With optB88-vdW, we obtain for HgMoNiIr [I4/mmm] (remark: doubtful: it includes the strain energy of another functional's geometry) an energy of mixing from HgMoIr2 and HgMoNi2 in the P4/mmm structure of -8.327 meV/atom.